DFT results

According to ωB97X-D3(BJ), gaseous Cr(CO)5(CNMe)⁺ (doublet, cation of: pentacarbonyl(methyl isocyanide)chromium) has a shortest central atom–ligand distance d(Cr–C) of 1.972 Å, a maximum centre-to-ligand Cr–C distance of 2.050 Å, a C-Cr-C bond angle (min.) of 85 deg and a ∠(C–Cr–C)_max of 180 deg.
According to harmonic transition-state theory on RPBE//rev-vdW-DF2, the reaction Ru(chd)(CO)3* → Ru(cyclo[CH2CHCHCHCHCH])(CO)3* + H* on Ru(10-15) precovered with 5.9 NH per nm² (1.69 nm² cell, chd: 1,3-cyclohexadiene) (remark: the layer rearranges into a higher form than its reference, and a lower one may exist; the search may have missed a lower arrangement of the layer; DFT didn't follow the whole path; may be too fast, as any rise to the separated fragments isn't counted) has a log10 of the reactive sticking coefficient at 300 °C, neglecting site blocking by the layer of -16.0.
According to r2SCAN on HSE06 geometries, the C_O-Fe_Ga complex in monoclinic Ga2O3 (charge +1, spin 2, on the Ga site with 6 O at a mean 2.00 Å and the O site with 3 Ga at a mean 1.87 Å, about Cs symmetry, nucleus: O with 3 Ga at 1.83 to 2.08 Å and 1 Fe at 2.10 Å, 2.1 Å from the atom with the most spin, mean of 2 alike) (remark: may be spin-contaminated) has a ¹⁷O quadrupole coupling constant of -2.55 MHz and an atomic spin population (Voronoi partitioning) of 0.049 electrons.
At the DD-PBE0 on HSE06 geometries level, Zn on Al's site next to Zn on Al's site in alpha-Al2O3 (R-3c) (charge -1, spin 1/2, about C1 symmetry, nucleus: O with 3 Al at 1.82 to 1.95 Å and 1 Zn at 2.15 Å, 2.78 Å from the atom with the most spin) (remark: HSE06, which gave the structure, may spread the hole too far) shows an isotropic ¹⁷O hyperfine constant A_iso of -11.6 MHz, an A_dip(¹⁷O) (A∥ = A_iso + 2A_dip) of -12.6 MHz and an atomic spin population (Voronoi partitioning) of 0.070 electrons.